Simulation summary

| formula | symmetry | functional | energy separation to the next conduction band at the CBM [eV] | minimum VB1–VB2 splitting over states near the VBM [eV] | effective hole mass m_h* along the direction of smallest mass [m0] | largest principal effective mass of holes [m0] | abs(E_v↑ − E_v↓) [eV] | vertical energy spacing from the valence band edge to the next band below [eV] | measured |
|---|---|---|---|---|---|---|---|---|---|
| TlTaWO6 (thallium tantalum tungsten oxide) | Ima2 | r2SCAN+rVV10 | 0.23 | 0.00 | 3.77 | 11.24 | 0.00 | 0.12 | - |
| Zr3WN6 (zirconium tungsten nitride) | Ia-3 | r2SCAN meta-GGA | 0.39 | 0.00 | 0.64 | 0.64 | 0.00 | 0.00 | - |
| β-NaFeO2-type GaLiSe2 | - | r2SCAN+rVV10 | 0.55 | 0.03 | 0.44 | 2.04 | 0.00 | 0.11 | - |
| GaCuSeS | I212121 | r2SCAN+rVV10 | 1.28 | 0.03 | 0.62 | 0.92 | 0.00 | 0.08 | - |
| Hf2CN4 | P-3m1 | r2SCAN meta-GGA | 1.35 | 0.63 | 0.66 | 3.16 | 0.00 | 0.80 | - |
| Ga4GeS4 | Pa-3 | r2SCAN meta-GGA | 0.31 | 0.00 | 1.03 | 1.03 | 0.00 | 0.00 | - |
| spinel In2CdS4 | - | r2SCAN+rVV10 | 0.50 | 0.00 | 1.44 | 1.44 | 0.00 | 0.41 | hole mass = 0.3 m_e |
| GaP (gallium phosphide) | - | r2SCAN+rVV10 | 0.56 | 0.00 | 0.40 | 0.40 | 0.00 | 0.00 | hole mass = 0.5 m_e (298 K) |
| perovskite LuLaO3 | - | r2SCAN+rVV10 | 0.22 | 0.00 | 1.42 | 2.65 | 0.00 | 0.02 | - |
| BaAuO2 (barium gold oxide) | C2/m | r2SCAN meta-GGA | 1.29 | 0.26 | 0.93 | 1.93 | 0.00 | 0.31 | - |
| defect chalcopyrite Ga2HgSe4 | - | r2SCAN meta-GGA | 1.51 | 0.00 | 0.65 | 0.73 | 0.00 | 0.00 | - |
| In2C3N6 | R-3c | r2SCAN meta-GGA | 1.22 | 0.00 | 2.23 | 3.32 | 0.00 | 0.12 | - |